Computed values

Task: estimate the dielectric-dependent range-separated hybrid r²SCAN result for substrate-free 1L 2H-WSe2 with one Cu adatom.
Answer: most stable charge state for EF at midgap 1 e, most positive stable charge state 1 e and most negative thermodynamically stable charge -1 e

Q: What does HSE06 ΔSCF on r²SCAN+rVV10 geometries give for a C atom (in C9H24HfN3; bonded to 3 H and C; one of 3 alike) of the adsorbed product of the step O-H* + Hf(NEtMe)4 → O-Hf(NEtMe)3* + HNEtMe on hydroxylated monoclinic ZrO2(-111) surface (4.5 bridging OH/nm²) (coverage 0.75 × 10¹⁴ cm⁻²) (remark: not checked against measurements; the product may have lower forms)?
A: The shift in C 1s binding energy from that of C bonded to 3 H and another C in tetrakis(ethylmethylamino)hafnium vapour is -0.56 eV.

Q: What does optB88-vdW//rev-vdW-DF2 give for C2H2 adsorbed on Al/Rh-terminated RhAl(110) (remark: the same calculation in rev-vdW-DF2 missed its lab check)?
A: The adsorbate binding energy (negative = attractive) is -2.25 eV and the E_form using CH4 gas and H2 gas as references is 2.18 eV.

Q: What does HSE06 give for Ir(Si) in quartz (silica) (space group P3221) (chemical potentials referenced to the elemental phases) (remark: a hybrid suits this metal reservoir poorly; not checked against measurements)?
A: The formation energy with the Fermi level at midgap is 10.31 eV, the stable charge state q at midgap EF is 0.00 e, the ΔEf(q = +2) with the Fermi energy at the VBM is 7.79 eV, the ΔEf(q = +1) with the Fermi energy at the VBM is 7.91 eV, the ΔEf(q = 0) with the Fermi energy at the VBM is 10.31 eV and the ΔEf(q = -1) with the Fermi energy at the VBM is 14.62 eV.